[r2SCAN+rVV10] C11H11ClN2O6S [P-1]: average QTAIM charge of C = 0.12 e, average QTAIM charge of H = 0.18 e, average QTAIM charge of O = -1.16 e, average QTAIM charge of N = -1.41 e, average QTAIM charge of S = 3.14 e, average QTAIM charge of Cl = 3.28 e